DFT results

compound & symmetry & case & method & result \\
\hline
In2Ga3P5 & R3m & - & PBE & density ρ 4.274 g/cm^3; average nearest-neighbour interatomic distance 2.419 Å; lattice parameter a 4.021 Å; c 49.43 Å; mean P-site bond distance (CN = 4) 2.467 Å \\
MoSeTe & - & two-dimensional structure, uniaxial ε = +3% along the shortest lattice translation & Stillinger-Weber (force field) & strain energy 8.196 meV per atom; uniaxial stress as force per unit width (positive for tension) 2.522 N/m \\